r²SCAN gives Ba₈ScHf₃Ta₄O₂₄ in P4/mmm (remark: the magnetic order is undecided) a magnetic moment per atom of 0.02 Bohr magnetons per atom. r²SCAN predicts that GaTiF₇ in P3₁21 has a magnetic moment per atom of 0.00 Bohr magnetons per atom. r²SCAN gives Li₄Ca₃AlPN₆ in Cm a magnetic moment per atom of 0.00 Bohr magnetons per atom. r²SCAN gives samarium tantalum oxynitride in Pmn2₁ (remark: 4f moments left out) a magnetic moment per atom of 0.00 Bohr magnetons per atom.